| compound | symmetry | system | theory | remark | result |
|---|---|---|---|---|---|
| hcp Ca | P6$_3$/mmc | - | PBEsol + Boltzmann transport with electron-phonon scattering | - | phonon-limited resistivity at 295 K (along a) 8.99 μΩ cm; phonon-limited resistivity at 295 K (along c) 7.39 μΩ cm; phonon-limited resistivity at 295 K (from the conductivity's mean over directions) 8.38 μΩ cm; electron mean free path at 295 K, as ρλ over the phonon-limited resistivity 26.2 nm |
| the reaction CH3O* → HCHO* + H* on Si-terminated C54-TiSi2(111) | - | - | harmonic transition-state theory on optB88-vdW//rev-vdW-DF2 | the same calculation in rev-vdW-DF2 missed its lab check on barriers | log10 of the forward rate constant in s⁻¹ (200 °C) -1.0; log10 of the forward rate constant in s⁻¹ (300 °C) 1.3; log10 of the forward rate constant in s⁻¹ (400 °C) 3.0; log10 of the backward rate constant in s⁻¹ (300 °C, per site at unit coverages) 5.0 |
| clean (100)-oriented TiN surface | - | reaction PhSH → SH* + C6H5* (PhSH = benzenethiol), 1.16 nm² slab cell, gas phase at 10 Pa | transition-state theory on optB88-vdW//r2SCAN+rVV10 | r2SCAN+rVV10 missed its lab check on sticking probabilities; with estimated vibrations | log10 of the rate constant of the reaction from the adsorbed state in s⁻¹ (250 °C) 5.5 |
| free-standing (001) slab of polar orthorhombic (Pca21) HfO$_2$ with 6 cation layers | - | [001] polar axis, two-sided H$_2$O adsorption, 3 per side per 26 Å² cell, sides defined by the as-cut polarization | LDA on r2SCAN+rVV10 geometries | not checked against measurements; the film left that phase as it relaxed, and what it became depends on the search | excess energy per surface area (mean of both faces, relative to the crystal and free H2O at 0 K) -1.074 J/m²; energy relative to the bulk monoclinic (P21/c) phase and free H2O at 0 K -244.2 meV per cation |
| low-cristobalite SiO$_2$ (101) facet terminated by single silanols at 4.9/nm² | - | intact adsorbed Al(OiPr)3, coverage 0.61 × 10¹⁴ cm⁻² | r2SCAN on r2SCAN+rVV10 geometries | - | shift of the vacuum level by the adsorbate (relative to the adsorbate-free surface) -0.18 eV |
| L12 Cu$_3$Au | Pm$\bar{3}$m | after r2SCAN structural relaxation | r2SCAN+SOC + Boltzmann transport with a constant relaxation time | the same calculation in r2SCAN missed its lab check on Hall coefficients for a constant mean free path; the mean Hall coefficient's sign depends on the scattering that is assumed | ordinary weak-field Hall coefficient at 295 K (negative if electron-like) 0.061 ×10⁻¹⁰ m³/C |
| the gas-phase reaction RhO2 → Rh + O2 | - | - | ωB97M-V//PBE0-D3(BJ) | this method missed its lab check on main-group barriers; unsure, as CCSD(T) disagrees; spin-contaminated | activation enthalpy at 298 K (one step) 269.4 kJ/mol |
| SiMe3(NMe2) adsorbed on Si(100)-(2×1), with one Cl on each dimer atom | - | not dissociated, surface concentration 0.85E14 cm-2 | HSE06-D3//r2SCAN+rVV10 | not checked against measurements | adsorption energy (negative if bound) -0.49 eV |
| initially clean wurtzite ZnO (10$\bar{1}$0) with 1.5 O per nm² replaced by Br at 2 Br per O | - | surface unit cell of 1.34 nm² | HSE06//r2SCAN+rVV10 | - | highest occupied level of the slab (relative to vacuum) -7.28 eV; lowest unoccupied level of the slab (relative to vacuum) -4.66 eV |
| bare Ru(0001) against SiOCH (modelled by methylated amorphous SiO$_2$ with 2.8 Si-CH$_3$ and 1.4 OH per nm²) | - | initial uptake of tricarbonyl(trimethylenemethane)ruthenium after the inhibitor 1,2,4-triazole (100 Pa; a layer with a one-molecule gap in each cell wherever it stays), precursor gas at 10 Pa | transition-state theory on rev-vdW-DF2//r2SCAN+rVV10 (no better than guessing on published processes) | this method missed its lab check on sticking probabilities; first steps on ideal surfaces, not a film's selectivity; one patch of a glass that a learned potential made; the slab may have a lower form; this approach missed its lab check on selectivity; uptake on Ru(0001) is rough; uptake on SiOCH may be too low | log10 of the uptake rate on Ru(0001) over that on SiOCH (150 °C) 11.3 |
| Al1 N1 | - | substitutional magnesium impurity at the aluminum site ($\mathrm{Mg_{Al}}$), charge -1, atom: Al with 4 N at 1.84 to 1.91 Å, 3.1 Å from the defect | HSE06 ΔSCF on r2SCAN geometries | such values missed their lab check, which had only other elements | core-level Al 2p binding-energy shift (relative to the perfect crystal) -0.64 eV |
| dissociation step MoO$_2$(NH$_2$)Cl(ad) → MoO$_2$Cl(ad) + NH$_2$(ad) on β-Mo$_2$N(001) with mixed Mo/N termination | - | - | harmonic transition-state theory on rev-vdW-DF2 | this method missed its lab check on barriers | log10 of the forward rate constant in s⁻¹ (200 °C) 3.7; log10 of the forward rate constant in s⁻¹ (300 °C) 5.4; log10 of the forward rate constant in s⁻¹ (400 °C) 6.6; log10 of the backward rate constant in s⁻¹ (300 °C, per site at unit coverages) 11.7 |
| C substituting for S in free-standing monolayer 1T-HfS$_2$ | - | - | rev-vdW-DF2 | the same atoms are lower as another defect; such values missed their lab check | transition level above valence band (+1/0) 0.21 eV; transition level below conduction band (+1/0) 1.02 eV; transition level relative to the vacuum level (+1/0) -6.31 eV; transition level above valence band (0/-2) 0.71 eV; transition level below conduction band (0/-2) 0.51 eV; transition level relative to the vacuum level (0/-2) -5.81 eV |
| F on O's site in amorphous In-Ga oxide (In:Ga = 1:2) | - | charge -1, as a fluoride ion, with two electrons trapped near it, with F bonded to Ga at 1.93 Å, Ga at 1.99 Å | r²SCAN | a learned potential made the glass; in a larger cell the conduction band may take its electrons | highest harmonic wavenumber of the defect's atoms, with the host held 427 cm-1; Bader charge of that F -0.80 e |
| the gas-phase dissociation RuI(CO)2⁻ → RuI(CO)⁻ + CO | - | - | ωB97M-V//ωB97X-D3(BJ) | not checked against measurements; unsure, as CCSD(T) disagrees | dissociation energy at 0 K 1.97 eV |
| ZrO$_2$, tetragonal, S.G. P42/nmc, 6.25% of cation sites occupied by Ge | - | +2% biaxial strain relative to the polar phase's (001) plane, lowest-energy orientation for this phase, one Zr$_{30}$Ge$_2$O$_{64}$ SQS cell | r2SCAN+rVV10 | not checked against measurements; the tetragonal cell is distorted, and is tetragonal only on average | mean optical permittivity 4.89 |
| neutral Zn atom interacting with a neutral Pb atom in vacuum | - | lowest-lying state found, central collision (b = 0), energy in the centre-of-mass frame | scalar-relativistic CCSD(T) | not checked against measurements | distance of closest approach (at 300 eV) 0.922 Å |
| tetragonal (P42/nmc) phase of ZrO$_2$ doped with Y on 6.25% of cation sites, with 1.56% of the O sites vacant for charge compensation | - | zero stress, one Zr$_{30}$Y$_2$O$_{63}$ special quasirandom structure (SQS) | r2SCAN+rVV10 | - | mean Bader charge of Y 2.26 e; mean Bader charge of Zr 2.69 e; mean Bader charge of O -1.35 e |
| gaseous TiCpF2⁻ | - | triplet, anion of: (cyclopentadienyl)difluorotitanium | PBE0-D3(BJ)//ωB97X-D3(BJ) | the singlet is spin-contaminated, so the true gap may differ much; a ground state's spin is unsure | electronic energy of the singlet relative to the triplet 0.17 eV |
| Si–Ge bond cleavage in Si(GeH$_3$)(OH)$_2$-GeH$_3$ (a cluster model of SiGe) by HF$_2$⁻ in aqueous solution | - | 1 M etchant, 3 more waters treated explicitly, associative channel | B3LYP-D4/C-PCM | this method missed its lab check; ωB97M-V's barriers for Ge and SiGe are far above those from measured etch rates | Gibbs energy rise at 25 °C (between the two points that set ωB97M-V's barrier) 57.2 kJ/mol |
| S substituting for Al at the coincidence interface of Al-terminated θ-CuAl2(001) with two sheets of graphene | - | one solute atom per 1.08 nm², matched at 3:20 surface cells, rotated by 15°, graphene strained by 3.5% and -0.4% | RPBE+D4 | the same calculation in r2SCAN missed its lab check; an idealized interface, with no sites tried inside the graphene | Rice-Wang change in the work of separation per solute atom (negative if embrittling) (solute on the CuAl2 fracture surface) -0.27 eV |
| intermediate species in the vapor-phase ligand exchange of HfCl$_4$ with AlH(CH$_3$)$_2$ producing HfHCl$_3$ and Al(CH$_3$)$_2$Cl | - | total spin 0, having both the existing and the new bonds | PBE0-D3(BJ)//ωB97X-D3(BJ) | not checked against measurements | enthalpy at 298 K relative to the separated reactants -99.0 kJ/mol |
| gas-phase reaction Ni(EtCp)2 + H2O → Ni(EtCp)(OH) + EtCpH | - | - | r2SCAN-D4//PBE0-D3(BJ) | not checked against measurements; the saddle lies below the separated products; the barrier from the reactants' complex may be much higher | activation enthalpy at 298 K (one step, from separated reactants) 79.3 kJ/mol |
| Hf | P6$_3$/mmc | dissolved Co | RPBE on r2SCAN geometries | the same calculation in r2SCAN missed its lab check on differences between solutes; this route is in doubt | equilibrium activation energy of diffusion by vacancies, from its most stable site 2.85 eV |
| amorphous Ga-Zn mixed oxide with a molar Ga-to-Zn ratio of 2:1 | - | O atom (bonded to 3 Ga at 1.85 to 2.20 Å), non-defective cell, melt-quench realization 2 | HSE06 on r2SCAN geometries | such values missed their lab check; a learned potential made the glass | quadrupole coupling C_Q of ¹⁷O 4.82 MHz |
| Ge | - | hydrogen-sulfur pair ($\mathrm{H_{i}}$–$\mathrm{S_{Ge}}$), at the measured lattice, charge +1, atom: Ge with 1 H at 1.53 Å and 3 Ge at 2.42 Å, 1.5 Å from the defect | r2SCAN ΔSCF | such values missed their lab check; one k-point can split like atoms by about 0.3 eV | core-level Ge 2p binding-energy shift (relative to the perfect crystal) -0.02 eV; initial-state part of the Ge 2p shift (relative to the perfect crystal) -0.13 eV; final-state (screening) part of the Ge 2p shift (relative to the perfect crystal) 0.11 eV |
| amorphous In-Ga-Zn oxide (In:Ga:Zn = 5:1:6) | - | In atom (bonded to 6 O; 2.61 Å from the defect) at interstitial H (charge -1; as a hydroxyl; nearest metals Zn at 2.4 Å, In at 2.6 Å, In at 2.8 Å, In at 2.9 Å and In at 3.1 Å) | r²SCAN | not checked against measurements; a learned potential made the glass; metals trap two of the electrons, and in HSE06 such forms are almost never as stable as charge +1; includes a lasting rearrangement of the glass; without the cell's charged background, about 0.2 eV higher per unit of positive charge; with the core hole its sign may differ | initial-state In 1s binding-energy shift (relative to its element's mean in the defect-free film) -0.09 eV; initial-state In 1s binding-energy shift (relative to the same atom without the defect) -0.04 eV |
| dissociative electron attachment to gas-phase GeHBr$_2$ yielding GeBr$_2$⁻ + H | - | - | ωB97M-V//ωB97X-D3(BJ) | not checked against measurements | thermochemical threshold energy at 0 K -0.30 eV |
| aqueous conversion of [Pb(C3H4N2)(H2O)3]²⁺ (distorted seesaw, singlet, ligand bound by 1 ring N, protonated at ring N) to [Pb(C3H4N2)(H2O)2]²⁺ (trigonal pyramidal, singlet, ligand bound by 1 ring N, protonated at ring N) | - | balanced by liquid water; ligand, in any protonation state: imidazole | ωB97M-V/SMD//B3LYP-D4 with no outer waters | not checked against measurements | standard Gibbs energy change at 25 °C 4.4 kJ/mol |
| Sc,Ta-codoped polar orthorhombic Hf$_{0.5}$Zr$_{0.5}$O$_2$ (Pca2₁) with 3.12% Sc and 3.12% Ta on the cation sites | - | zero stress, one Hf$_{15}$Zr$_{15}$ScTaO$_{64}$ special quasirandom structure (SQS) | r2SCAN+rVV10 | - | effective coordination number of Ta 6.6; mean bond length of Ta 2.045 Å; effective coordination number of O 3.4; mean bond length of O 2.133 Å |
| gas-phase reaction Ga(OtBu)3 + NH3 → Ga(NH2)(OtBu)2 + tBuOH | - | - | ωB97M-V//PBE0-D3(BJ) | not checked against measurements; the saddle lies below the separated products; the reactants first form a complex; the barrier from the reactants' complex may be much higher | activation enthalpy at 298 K (one step, from separated reactants) -23.2 kJ/mol; Gibbs energy of activation at 298 K and 1 bar (one step, from separated reactants) 22 kJ/mol; Gibbs energy of activation at 500 K and 1 bar (one step, from separated reactants) 53 kJ/mol; Gibbs energy of activation at 700 K and 1 bar (one step, from separated reactants) 83 kJ/mol |
| a-Si$_4$O$_5$N$_2$ | - | reaction Si-O + HF → Si-F + H-O of one molecule with one Si-O bond, for one 1.64 Å Si–O bond selected for low transition-state energy, attacked Si coordinated by 3 O and 1 N, leaving O by 2 Si, Si–O–Si angle 94° | r2SCAN+rVV10 | a learned potential made the glass | zero-point correction to the energy of the molecule beside the bond before it reacts (relative to the free gas and the empty glass) 0.07 eV; zero-point correction to the transition-state energy (relative to the free gas and the empty glass) -0.01 eV; zero-point correction to the reaction energy (from the free gas and the empty glass) 0.11 eV |